Calculated properties

| Compound | Case | Method | Remark | log10[uptake rate on Mo(110) / uptake rate on Si3N4] at 150 °C | log10[uptake rate on Mo(110) / uptake rate on Si3N4] at 250 °C | log10[uptake rate on Mo(110) / uptake rate on Si3N4] at 350 °C |
|---|---|---|---|---|---|---|
| bare Mo(110) vs. amorphous Si3N4, NH2 and NH densities 4.3 and 4.3 nm⁻² | initial uptake of dicarbonyl(methylcyclopentadienyl)(nitrosyl)molybdenum after the inhibitor (dimethylamino)trimethylsilane (100 Pa; a full layer wherever it stays), precursor partial pressure 10 Pa | transition-state theory on r2SCAN+rVV10 (no better than guessing on published processes) | this method missed its lab check on sticking probabilities; first steps on ideal surfaces, not a film's selectivity; one patch of a glass that a learned potential made; the slab has a lower form; this approach missed its lab check on selectivity; uptake on Mo(110) is rough | 6.7 | 5.4 | 4.5 |